Calculated properties

Task: estimate the r2SCAN+rVV10 on rescaled rev-vdW-DF2 geometries result for substitutional Ga at a site 1.4 Å below the Mo(100) surface (remark: the same calculation in rev-vdW-DF2 missed its lab check on pure metals).
Answer: substitution energy (Ga taken from gaseous GaH3 minus 3/2 H2, Mo returned to solid Mo) -1.22 eV

Task: estimate the HSE06 hybrid DFT result for sulfur atom replacing titanium in a free-standing TiS3 monolayer (remark: the carrier is lower when delocalised; such values missed their lab check).
Answer: transition level above valence band (0/-1) 1.33 eV, transition level below conduction band (0/-1) -0.23 eV and transition level relative to the vacuum level (0/-1) -4.44 eV

Task: estimate the optB88-vdW on rev-vdW-DF2 geometries result for an ordered monolayer of the phosphonic acid C4H11O3P (R-PO(OH)2 → RPO3H* + ½ H2, R = butyl) on bare Co(0001) (4.76 molecules per nm², 1 per cell) (remark: not checked against measurements; noisy by about 0.05 eV).
Answer: work function of the uncoated surface 5.23 eV

Q: What does r2SCAN ΔSCF on r2SCAN+rVV10 geometries give for a C atom (in C2H6Ga; bonded to 3 H and Ga; one of 2 alike) of reacted GaMe3 (split into C2H6Ga (on Ni) and CH3 (on Al and Ni)) on clean NiAl(110) surface (surface coverage 1.08 nm⁻²) (remark: not checked against measurements; other products may be lower)?
A: The core-level C 1s binding-energy shift (relative to C bonded to 3 H and Ga in gaseous GaMe3, after adding the adsorbate-free surface's work function) is -1.49 eV, the initial-state part of the C 1s shift (relative to C bonded to 3 H and Ga in gaseous GaMe3, after adding the adsorbate-free surface's work function) is 0.82 eV and the final-state (screening) part of the C 1s shift (relative to C bonded to 3 H and Ga in gaseous GaMe3, after adding the adsorbate-free surface's work function) is -2.31 eV.

Q: What does ωB97M-V//ωB97X-D3(BJ) give for the gas-phase dissociation InCl2(OEt)⁻ → InCl2 + OEt⁻ (remark: not checked against measurements)?
A: The dissociation energy at 0 K is 3.42 eV.

Task: estimate the r2SCAN+rVV10 result for a free-standing (001) film of 6 cation layers cut from polar orthorhombic (Pca21) Hf0.5Zr0.5O2 (polar axis c, Hf and Zr in alternate planes, with 2 × (F⁻ added on the positive face and O replaced by F on the negative face) per 26 Å² cell, faces named by its polarization as cut) (remark: not checked against measurements; the film left that phase as it relaxed, and what it became depends on the search).
Answer: mean bond length of F bound to 2 cations (at the polarization's negative face) 2.14 Å, mean Bader charge of F bound to 2 cations (at the polarization's negative face) -0.75 e, mean bond length of O bound to 2 cations (at the polarization's negative face) 1.96 Å, mean Bader charge of O bound to 2 cations (at the polarization's negative face) -1.23 e, mean bond length of O bound to 3 cations (at the polarization's negative face) 2.10 Å and mean Bader charge of O bound to 3 cations (at the polarization's negative face) -1.31 e

Q: What does r2SCAN with HSE06 band edges give for Fe on Ga's site in wurtzite GaN in P63mc (with the pure elements as reservoirs) (remark: not checked against measurements)?
A: The formation energy with Fermi level in mid gap is 1.60 eV and the most stable charge with Fermi level in mid gap is 0.00 e.

Task: estimate the rev-vdW-DF2 result for Si2H6* dissociation to 2 SiH3* on CsCl-type RuSi(110) with Ru/Si termination (remark: this method missed its lab check; it probably has a faster way to split).
Answer: energy of the transition state relative to the gas-phase reactant -1.90 eV